First-principles data

At the PET-OMat-S (machine-learned potential) level, CrFe5Si2 (space group I4/mmm) shows a lowest optical phonon at the zone centre (negative if imaginary) of 200.8 cm⁻¹.